Calculated properties

- orthorhombic B<sub>6</sub>C [Cmcm]: RPBE//rev-vdW-DF2 (remark: not checked against measurements) harmonic enthalpy of formation at 298 K -0.037 eV/atom
- amorphous oxide with a metal composition of In:Ga:Zn = 1:2:1, Zn atom (bonded to 4 O; to 5 O without the defect; 2.38 Å from the defect) at an O vacancy holding one H (charge +1; as H on metal; the missing O was bonded to 1 In, 2 Ga and 1 Zn; nearest metals Ga at 1.8 Å, Ga at 2.1 Å, In at 2.2 Å, Zn at 2.4 Å and Zn at 3.6 Å): r2SCAN (remark: not checked against measurements; a learned potential made the glass; without the cell's charged background, about 0.2 eV higher per unit of positive charge; with the core hole its sign may differ) initial-state Zn 1s binding-energy shift (relative to its element's mean in the defect-free film) 0.34 eV, initial-state Zn 1s binding-energy shift (relative to the same atom without the defect) 0.47 eV
- diffusion of the interstitial O along the Σ5 (310)[001] symmetric tilt grain boundary in CsCl-type NiAl: PBEsol (remark: not checked against measurements) segregation energy from the same defect in bulk NiAl (negative if bound) -1.88 eV
- SiI<sub>4</sub>/TiN(100) adsorption system with a bare substrate, coverage 0.86 per nm², reacted: split into SiI3 (on Ti) and I (on Ti), 1 I-Si bond opened: rev-vdW-DF2 (remark: the same calculation in r2SCAN+rVV10 missed its lab check; other products may be lower) reactive adsorption energy from the gas (negative if exothermic) -3.22 eV
- dissociation of adsorbed (CH<sub>3</sub>)<sub>3</sub>CNH<sub>2</sub> into adsorbed (CH<sub>3</sub>)<sub>3</sub>CNH and H on Mo(111): rev-vdW-DF2 N-H distance in the transition state (breaking bond) 1.38 Å, magnitude of the transition state's imaginary frequency (rigid slab) 1247 cm-1, net Bader charge on the adsorbate in the transition state -0.41 e, zero-point correction to the forward barrier -0.21 eV
- InGaZnO<sub>4</sub> in the amorphous state, O atom (bonded to 1 In and 3 Zn; 3.17 Å from the defect) at an O vacancy (charge +2; the missing O was bonded to 2 Ga and 1 Zn; nearest metals Ga at 2.3 Å, Zn at 2.4 Å, Ga at 2.4 Å, Ga at 3.1 Å and In at 3.5 Å): HSE06 on r2SCAN geometries (remark: such values missed their lab check; a learned potential made the glass; the sign means little, as η is near 1) quadrupole coupling C_Q of ¹⁷O 2.76 MHz
- gaseous Rh(EtCp), name: (ethylcyclopentadienyl)rhodium: PBE0-D3(BJ)//ωB97X-D3(BJ) (remark: the singlet is spin-contaminated, so the true gap is probably about twice this) electronic energy of the singlet relative to the triplet 0.26 eV
- low quartz (SiO<sub>2</sub>), fluorine-vacancy pair (F<sub>O</sub>–v<sub>Si</sub>), charge +1: r2SCAN Bader charge of O (one atom 3.1 Å from the defect's centre) -1.61 e, Bader charge of Si (one atom 3.4 Å from the defect's centre) 3.21 e, Bader charge of Si (one atom 3.7 Å from the defect's centre) 3.24 e, Bader charge of O (one atom 3.8 Å from the defect's centre) -1.61 e, Bader charge of O (one atom 4.3 Å from the defect's centre) -1.61 e, Bader charge of Si (one atom 4.4 Å from the defect's centre) 3.22 e
- (2×2) phase of fcc-site O on Ir(111) at 1/4 ML coverage, C atom (in C9H15Pt; bonded to 3 H and Pt; 5.4 Å above the adsorbate-free surface's top heavy atom) of the adsorbed product of the step Pt(MeCp)Me3 → C9H15Pt* + H* (Pt(MeCp)Me3 dissociates at a C-H bond of the ring's methyl), coverage 0.98 per nm²: PBEsol ΔSCF on r2SCAN+rVV10 geometries (remark: its lab check passed, but had no case like this; the product may have lower forms; a charge-transfer final state, so the main line may lie higher) core-level C 1s binding energy (from the Fermi level, calibrated to one measured line) 284.15 eV
- Al-doped rutile TiO<sub>2</sub> with 2 Al replacing Ti and 1 O vacancy per 16 formula units, lowest arrangement found, (110) film strained 50% of the way to the lattice of MoO2, space group Cm, the ideal rutile cell's axes a ≤ b: LDA (remark: not checked against measurements; the rutile cell can't hold a distortion that may lower it; for one orientation of the dopants; the cell is polar, so this may be a frozen ferroelectric's response; undoped rutile TiO2 comes out much too soft; includes local shifts around the defects) ionic polarization from formal charges 8.1 μC/cm²
- α-quartz GeO<sub>2</sub> [P3<sub>1</sub>21], phosphorus on the germanium site: HSE06 (remark: a lower state may be missing; a further charge may be stable; this method missed its lab check) highest stable charge 1 e, lowest stable charge 0.00 e
- MnP-type NiSi(010) / 4 atomic planes of rock-salt TiN(001) / MnP-type NiSi(010) junction, listed from the bottom up, matched at 5:16:5 surface cells, strained by up to 3%, each crystal's close-packed rows turned from the last one's by 3° then 3°: PBEsol (remark: the same calculation in r2SCAN missed its lab check; an idealized interface; a lower structure may exist) work of adhesion (between the lower NiSi and the TiN) 1.44 J/m², work of adhesion (between the TiN and the upper NiSi) 1.46 J/m²
- cubic Rh [Fm-3m], Cu replacing Rh at the peak of the γ-surface path for a 1/6[11-2] displacement on (111): r2SCAN Bader charge of Cu (on the site nearest the fault plane) 0.23 e, distance from Cu to its nearest atom (on the site nearest the fault plane) 2.627 Å, Bader charge of Cu (far from the fault) 0.24 e, distance from Cu to its nearest atom (far from the fault) 2.679 Å, relaxation volume (far from the fault) -1.6 Å³
- gaseous PMe3, name: trimethylphosphine: B2GP-PLYP-D3(BJ)//ωB97X-D3(BJ) (remark: not checked against measurements) adiabatic ionization energy 7.68 eV
- SiC [F-43m], recoiling C atom, bonded to 4 Si, 184-atom cell at 0 K, kicked along [1 0.08 0.09], 55° from pointing at a bonded neighbour, on a line that passes 0.5 Å from the C atom 4.3 Å ahead, one trajectory after a recoil of 22.6 eV: r2SCAN molecular dynamics time of the highest potential energy 30.4 fs, distance of the struck atom from its site (at the highest potential energy) 2.99 Å, closest C-C approach in the cell 1.27 Å, closest C-Si approach in the cell 1.43 Å, closest Si-Si approach in the cell 2.27 Å
- gas-phase dissociative ionization e⁻ + W(iPr)Cl5 → WCl5 + iPr⁺ + 2 e⁻: ωB97M-V//ωB97X-D3(BJ) (remark: not checked against measurements) thermochemical threshold energy at 0 K 7.93 eV
- (10-10)-plane 180° domain wall of wz-Al<sub>0.870</sub>B<sub>0.130</sub>N, the zigzag inversion boundary IDB*, one random arrangement of 216 sites: LDA on r2SCAN+rVV10 geometries (remark: not checked against measurements) wall energy 259 mJ/m², mean barrier for the wall to move one step, held flat 491 mJ/m²
- amorphous oxide with a metal composition of In:Ga:Zn = 1:1:2, Zn atom (bonded to 4 O; 2.83 Å from the defect) at interstitial H (charge +1; as a hydroxyl; nearest metals Ga at 2.4 Å, Zn at 2.6 Å, Zn at 2.8 Å, Ga at 2.8 Å and In at 3.0 Å): HSE06 on r2SCAN geometries (remark: such values missed their lab check; a learned potential made the glass) quadrupole coupling C_Q of ⁶⁷Zn 20.0 MHz
- bcc Mo(110)/melt-quenched MoO<sub>2</sub>/bcc Mo(110) junction with a MoO<sub>2</sub> thickness of about 10 Å, the lowest in energy of 3 small samples, listed from the bottom up, close-packed rows parallel: r2SCAN + Landauer transport (remark: this method missed its lab check on sharp joins of pure metals; a learned potential made the glass; the film has reacted with the leads) specific resistance of one spin channel alone (spin up) 22.5 fΩ m², specific resistance of one spin channel alone (spin down) 46.9 fΩ m²
- gaseous WH2Cp2: PBE0-D3(BJ) dipole moment 1.36 D, HOMO energy -4.78 eV, theoretical HOMO-LUMO gap 4.49 eV, zero-point energy 487.9 kJ/mol, standard entropy at 298 K 390 J/(mol K)
- the hcp Ti(0001) / L12 Al3Sc(111) junction, listed from the bottom up, matched at 4:1 surface cells, strained by up to 0.8%, close-packed rows parallel: LAK + Landauer transport (remark: the same calculation in r2SCAN missed its lab check on sharp joins of pure metals; an idealized interface; may not be converged) specific resistance 8.81 fΩ m², mean electron reflection probability (incident from the lower Ti) 85.3 %, mean electron reflection probability (incident from the upper Al3Sc) 82.4 %, Landauer conductance per area 0.09517 ×10¹⁵ S/m²
- wz-AlN with a cation-site Sc concentration of 8.33%, (0001) film at +1% biaxial strain, one quasi-random Al44Sc4N48 cell, single domain: r2SCAN+rVV10 (remark: not checked against measurements) piezoelectric constant e33 1.99 C/m², piezoelectric constant e31 -0.60 C/m², piezoelectric constant e15 -0.23 C/m², piezoelectric constant e31,f of a clamped film -1.36 C/m²
- orthorhombic CuS, r2SCAN structure, axes a < b < c: LAK + Boltzmann transport with a constant mean free path (remark: the same calculation in r2SCAN missed its lab check; so anisotropic that a polycrystal's value can lie far from the mean) apparent carrier density from the size of the mean Hall coefficient at 295 K 1.31 ×10²² cm⁻³, Hall mobility at 295 K per nm of mean free path 2.17 cm²/(V s)
- gaseous Al(MeCp)Me⁻, singlet, rearranged, anion of: methyl(methylcyclopentadienyl)aluminium: ωB97X-D3(BJ) Hirshfeld charge on the Al atom 0.00 e
- amorphous In-Ga-Zn oxide (In:Ga:Zn = 1:3:2), Ga atom (bonded to 4 O at 1.79 to 1.84 Å), defect-free, quenched sample 5: r2SCAN with semicore states (remark: such values missed their lab check; a learned potential made the glass) quadrupole coupling C_Q of ⁷¹Ga 12.2 MHz
- Ru(0001)-(2×2) with 0.25 ML of O in hcp sites, surface Ru atom (bonded to 9 Ru, and to 2 C of the adsorbate; 1.1 Å below the adsorbate-free surface's top heavy atom; one of 2 alike) beside the adsorbed product of the step RuCp2 → Ru(C5H5)* + C5H5*, coverage 0.99 per nm²: RPBE ΔSCF on r2SCAN+rVV10 geometries (remark: its lab check passed, but had no case like this; the product may have lower forms) core-level Ru 3d5/2 binding energy (from the Fermi level, calibrated to one measured line) 279.82 eV, core-level Ru 3d5/2 binding-energy shift (relative to the substrate's own line) -0.18 eV
- zincblende Ge<sub>0.5</sub>Si<sub>0.5</sub> [F-43m], lanthanum on the silicon site: HSE06 (remark: not converged with the cell's size; less sure for a partly filled d or f shell; a charge may not be stable; not checked against measurements) transition level above valence band (+1/0) 0.46 eV, transition level below conduction band (+1/0) 0.63 eV, transition level above valence band (0/-1) 0.53 eV, transition level below conduction band (0/-1) 0.56 eV
- Ag at the Σ17 (410)[001] symmetric tilt grain boundary in fcc Cu, one solute atom per 0.79 nm²: RPBE (remark: only its sign in r2SCAN was checked against measurements) Rice-Wang change in the work of separation per solute atom (negative if embrittling) (solute left where the cleavage finds it) 0.11 eV
- amorphous oxide with a metal composition of In:Ga:Zn = 3:1:2, In atom (bonded to 6 O at 2.09 to 2.22 Å), defect-free, quenched sample 2: r2SCAN (remark: such values missed their lab check, which had only other elements; a learned potential made the glass) quadrupole coupling C_Q of ¹¹⁵In -143 MHz, field-gradient asymmetry η 0.35
- gas-phase ion-pair formation e⁻ + Hf(MeCp)2Me → Hf(MeCp)Me⁺ + MeCp⁻ + e⁻: r2SCAN-D4//ωB97X-D3(BJ) (remark: not checked against measurements) thermochemical threshold energy at 0 K 8.90 eV
- amorphous In-Ga-Zn oxide (In:Ga:Zn = 1:4:1), In atom (neighbours O at 2.03, 2.09, 2.10, 2.19 and 2.28 Å; nearest metal Zn at 3.12 Å; 4.41 Å from the defect) at an O vacancy holding two H (charge +1; as H2; the missing O was bonded to 3 Ga; nearest metals Ga at 1.9 Å, Ga at 2.4 Å, Ga at 2.8 Å, Ga at 3.0 Å and Ga at 3.2 Å): LAK on r2SCAN geometries (remark: not checked against measurements; a learned potential made the glass; the isotropic part lacks core polarization; this form is never the stable one in HSE06) isotropic ¹¹⁵In hyperfine coupling 79.0 MHz, principal ¹¹⁵In hyperfine value (smallest in size) 76.0 MHz, principal ¹¹⁵In hyperfine value (middle in size) 77.0 MHz, principal ¹¹⁵In hyperfine value (largest in size) 85.0 MHz
- otherwise clean GaAs(001)-c(4×4)α, reaction CH3* → CH3(g) (desorption of a radical) at a surface Ga atom, a neighbouring As bears nothing, the dimer is the middle one of its block, 1.28 nm² cell: r2SCAN+rVV10 length of the Ga-C bond before it breaks 1.96 Å